Computed values

Within PBEsol, Na substituting for Nb in NbCo2 (Fd-3m) (1 in 8) is found to have a substitutional energy of 2.72 eV. Sc at the Hf position (ScHf) in orthorhombic HfZr3Bi4 (Pmmn, #59) (1 in 4) was studied in optB88-vdW (remark: doubtful: it includes the strain energy of another functional's geometry), where its substitutional energy equals -0.75 eV. Ga substituting for Sc (site 1 of 2) in Y3ScO6 (R-3) (1 in 4) was studied in HSE06, where its substitutional energy equals 4.54 eV. Co at the Zn position (CoZn) in orthorhombic ZrZnInAl (Pmmm, #47) (1 in 8) was studied in HSE06, where its substitutional energy equals -0.17 eV. Within SOGGA, Cr at the Mo position (CrMo) in tetragonal Ta3Mo2Rh (P4/mmm, #123) (1 in 8) is found to have a substitutional energy of 0.42 eV. Within HSE06, Pt at the Cu position (PtCu) in chalcopyrite CuAlS2 (1 in 8) (remark: doubtful: it includes the strain energy of another functional's geometry) is found to have a substitutional energy of 2.06 eV. In substituting for Zn (7-fold site) in La2Zn6Ge3 (P-62m) (1 in 18) was studied in AM05 (remark: doubtful: it includes the strain energy of another functional's geometry), where its substitutional energy equals 0.53 eV. In at the Si position (InSi) in tetragonal TiNb2Si2 (P4/mbm, #127) (1 in 12) was studied in PET-OMat-S (machine-learned potential), where its substitutional energy equals 2.55 eV. La substituting for Y (next to 3 P and 3 Te) in Y8P3Te4Se (R-3m) (1 in 16) was studied in PET-MAD-S 1.6 (machine-learned potential), where its substitutional energy equals -0.10 eV. Mg at the Ni position (MgNi) in cubic Ni2SiO4 (Fd-3m, #227) (1 in 8) was studied in HSE06, where its substitutional energy equals -2.81 eV. Within rev-vdW-DF2, Bi at the Nb position (BiNb) (6-fold site) in triclinic NbSeO5 (P1, #1) (1 in 4) (remark: doubtful: it includes the strain energy of another functional's geometry) is found to have a substitutional energy of 6.60 eV. Within PET-MAD-S 1.6 (machine-learned potential), Nb at the Ta position (NbTa) in rhombohedral Ta3W2Mo3 (R-3m, #166) (1 in 12) is found to have a substitutional energy of 0.18 eV. Mg at the Ni position (MgNi) in trigonal Ni2In3 (P-3m1, #164) (1 in 12) was studied in MACE-MPA-0 (machine-learned potential), where its substitutional energy equals 0.85 eV. Within r2SCAN, Cd at the In position (CdIn) in cubic Sc6In2O (Fm-3m, #225) (1 in 8) is found to have a substitutional energy of 0.64 eV. Within MACE-MPA-0 (machine-learned potential), vanadium at the Ti position in tetragonal TiPd6In (P4/mmm, #123) (1 in 4) is found to have a substitutional energy of 1.57 eV. Within r2SCAN+SOC, Cd at the Mo position (CdMo) in Chevrel-phase Mo3Te4 (1 in 12) (remark: doubtful: it includes the strain energy of another functional's geometry) is found to have a substitutional energy of 1.50 eV.